Al2CoGa (111) surface (P42/mnm, no. 136)
functional: DFT-r2SCAN
remark: on the CoAl2 side of (111), next to Co
H2 dissociation barrier relative to the adsorbed molecule at the r2SCAN level: 0.02 eV
TS energy for H2 bond scission calculated with the r2SCAN meta-GGA: -0.68 eV
EFS(H2 dissociation, adjacent fragments, r²SCAN): -0.84 eV

AlInPd4 (120) surface (Pmn21, no. 31)
functional: DFT-r2SCAN
remark: on (120), next to Pd
H2 dissociation barrier relative to the adsorbed molecule at the r2SCAN level: 0.08 eV
EFS(H2 dissociation, adjacent fragments, r²SCAN): -0.80 eV
TS energy for H2 bond scission calculated with the r2SCAN meta-GGA: -0.19 eV

Co4GeP3 (001) surface (P21/m, no. 11)
functional: DFT-r2SCAN
remark: on (001), next to Co
H2 dissociation barrier relative to the adsorbed molecule at the r2SCAN level: 0.23 eV
TS energy for H2 bond scission calculated with the r2SCAN meta-GGA: -0.12 eV

Rh2InGa (P4/mmm), (102) surface
functional: DFT-r2SCAN
remark: on (102), next to Rh
H2 dissociation barrier relative to the adsorbed molecule at the r2SCAN level: 0.04 eV
TS energy for H2 bond scission calculated with the r2SCAN meta-GGA: -0.51 eV
EFS(H2 dissociation, adjacent fragments, r²SCAN): -0.91 eV